| Crystal | Space group | Method | Result |
|---|---|---|---|
| Ti3TaCo4 | R-3m | r²SCAN | electrons per atom (filled shells, Ti 3d) 2.9; band centre from the Fermi level (filled shells, Ti 3d) -2.29 eV; electrons per atom (filled shells, Ta 5d) 4.2; band centre from the Fermi level (filled shells, Ta 5d) -2.77 eV; electrons per atom (filled shells, Co 3d) 7.8; band centre from the Fermi level (filled shells, Co 3d) -2.69 eV |
| CrCm2N4 | Pnma | r²SCAN | electrons per atom (filled shells, Cr 3d) 4.2; band centre from the valence band top (filled shells, Cr 3d) -3.99 eV; electrons per atom (filled shells, Cm 6d) 1.3; band centre from the valence band top (filled shells, Cm 6d) -3.07 eV; electrons per atom (filled shells, Cm 5f) 7.1; band centre from the valence band top (filled shells, Cm 5f) -2.16 eV |